DFT results

## Zr₂Pt₂GeSn (R3m, rhombohedral)
PBEsol results
V/N: 20.2 A^3/atom